BEEF-vdW predicts that Li substituting for Ag in Ag2CuSbSe4 (I-42m) (1 in 8) has a substitution energy of -1.83 eV. r²SCAN predicts that the (0 0 1) surface plane of AlGaIrCa (C2/m) (7.1 Å film) has a work function of 3.98 eV. r²SCAN gives the (0 1 0) surface plane of Ca$_3$Sr$_2$Ba$_4$ (C2/m) (7.0 Å film) a density of states within about 0.2 eV of the Fermi level of 1.754 states/eV per atom. HSE06 predicts that tetragonal silver gallium sulfide has a theoretical widest gap near the Fermi level of 2.229 eV and a theoretical gap between filled and empty levels of 2.229 eV. Measurements on AgGaS2 (I-42d) find a band gap of 2.75 eV (298 K). HSE06 predicts that a neutral In vacancy (V$_{\mathrm{In}}$) in InAg$_3$Mg$_4$ (P4/mmm) (64-atom cell, from the pure elements) (remark: doubtful: it includes the strain energy of another functional's geometry) has a defect formation energy of 0.33 eV. HSE06 predicts that a substitutional Sn impurity at the P site (Sn$_{\mathrm{P}}$) in ThBaP$_2$O$_8$ (C2/c) (1 in 8) has a lattice constant a of 13.13 Å, a lattice constant b of 5.626 Å, a lattice constant c of 9.674 Å, a mean distance from the doped site to its 4 nearest neighbours of 1.947 Å and a change in volume per atom of 4.243 %. PET-OMat-S (machine-learned potential) predicts that Hg substituting for Zn in Zr2Cu2Zn (P4/mbm) (1 in 6) has a substitution energy of 0.01 eV. rVV10 predicts that a two-dimensional structure of 1T''-vanadium ditelluride (1 layer) has a net moment of 0.38 μB/atom. HSE06 predicts that the (0 1 0) surface plane of NiWO$_4$ (nickel tungstate) (P2$_1$/c) (4.7 Å film) has a largest spin moment on one atom of 1.735 μB. RS-DDH gives Li2Ag2TiS4 (I-42m) a theoretical widest gap near the Fermi level of 2.905 eV and a theoretical gap between filled and empty levels of 2.905 eV. r²SCAN predicts that Ti$_3$B$_3$N (Cmcm) has a lattice constant a of 3.178 Å, a lattice constant b of 27.52 Å, a lattice constant c of 3.015 Å, a density of 4.788 g/cm³, a mean distance to the nearest neighbour of 1.945 Å and a shortest distance between two atoms of 1.746 Å. r²SCAN+D3(BJ) predicts that Ag$_2$N$_2$C$_2$SO (Pm) has a mean distance from S to its nearest neighbour of 1.587 Å. optB86b-vdW gives Al$_4$Ni$_2$Ru$_3$Nb (Amm2) (remark: doubtful: it includes the strain energy of another functional's geometry) an energy of formation of -0.60 eV/atom. DD-RSH-CAM predicts that a substitutional Se impurity at the Cl site (Se$_{\mathrm{Cl}}$) (4-fold site) in MgH$_2$OCl$_2$ (Pnma) (12.5% Se) (remark: doubtful) has a theoretical widest gap near the Fermi level of 3.401 eV, a net spin moment of the cell of 0.333 μB and a largest spin moment on one atom of 0.205 μB. SG4 gives a substitutional W impurity at the Ti site (W$_{\mathrm{Ti}}$) in GaRhIrTi (I$\bar{4}$m2) (1 in 8) a density of states within about 0.4 eV of the Fermi level of 0.366 states/eV per atom. PBEsol predicts that CsKOs2F12 (R-3m) (remark: doubtful: two programs disagree under PBEsol) has a median energy of the optical transitions of 9.695 eV. MS2 predicts that the (1 1 0) surface plane of FeCrSi (F$\bar{4}$3m) (5.6 Å film) (remark: doubtful: it includes the strain energy of another functional's geometry) has a surface energy of 2.88 J/m2. HSE06 predicts that Sc substituting for Ti (12-fold site) in TiW (R3) (1 in 16) has a substitution energy of 0.86 eV. HSE06 predicts that the (1 0 0) surface plane of NiPtFe$_2$ (I4/mmm) (5.5 Å film) has a density of states within about 0.2 eV of the Fermi level of 0.300 states/eV per atom, a spin polarisation near the Fermi level of -19.44 % and a largest spin moment on one atom of 3.532 μB. HSE06 gives a neutral interstitial H atom (H$_{\mathrm{i}}$) in SnGe$_7$Si$_4$ (Pm) (24-atom cell) a theoretical widest gap near the Fermi level of 0.640 eV and a theoretical gap between filled and empty levels of 0.000 eV. AM05 gives a substitutional Ge impurity at the Pb site (Ge$_{\mathrm{Pb}}$) in pyrite-type lead dioxide (1 in 16) (remark: doubtful: it includes the strain energy of another functional's geometry) a substitution energy of -1.60 eV. HISS+SOC predicts that Fe$_4$HfGe$_6$ (I$\bar{4}$2m) has a theoretical widest gap near the Fermi level of 0.797 eV and a theoretical gap between filled and empty levels of 0.797 eV. PBEsol predicts that Cd$_3$ZnRhY (R3m) has a density of 8.839 g/cm³, a mean distance to the nearest neighbour of 2.805 Å, a lattice constant a of 5.485 Å, a lattice constant c of 12.86 Å, a mean distance from Zn to its 6 nearest neighbours of 2.665 Å and a mean distance from Cd to its 6 nearest neighbours of 2.717 Å. MS0 predicts that a neutral Pt vacancy (V$_{\mathrm{Pt}}$) (next to 4 Se and 2 Te) in Pt$_2$Se$_3$Te (Pm) (24-atom cell) (remark: doubtful: the cell, or its vacuum, may be too small for this result) has a density of states within about 0.4 eV of the Fermi level of 0.326 states/eV per atom. LDA predicts that Hf$_2$PbSrO$_6$ (Cm) (remark: doubtful: it includes the strain energy of another functional's geometry) has an energy of mixing from PbHfO3 and SrHfO3 in the Ima2 structure of 4.537 meV/atom. PBEsol+DMFT predicts that CrB (chromium monoboride) (Cmcm) has a largest lasting moment of a d shell in the paramagnet of 0.221 μB, a largest instantaneous moment of a d shell of 1.871 μB and a mass enhancement of the quasiparticles of 1.250. r²SCAN gives a potassium dopant on a cesium site (K_Cs) in Cs1 I4 In2 Tl1 (P2/m) (1 in every 4 substituted) a substitution energy of 0.01 eV. HSE06 predicts that the (010) surface of Ti2VO6 (Pnnm) (9.9 Å film) has a mean distance to the nearest neighbour of 1.790 Å, a distance between the film's outermost nuclei of 9.163 Å and a shortest distance between two atoms of 1.642 Å. PBEsol gives the (1 0 0) surface plane of Ni$_8$Nb (I4/mmm) (15.0 Å film) a mean distance to the nearest neighbour of 2.440 Å, a distance between the film's outermost nuclei of 13.63 Å and a shortest distance between two atoms of 2.352 Å. PET-OMat-S (machine-learned potential) gives SnTa$_5$ (Cmmm) a bulk modulus of 174 GPa. optPBE-vdW predicts that W3VS5Se3 (Pm) has a density of states within about 0.4 eV of the Fermi level of 0.298 states/eV per atom. HSE06 predicts that Ni$_3$LaSi$_2$ (P6$_3$/mmc) has a density of states within about 0.4 eV of the Fermi level of 0.441 states/eV per atom.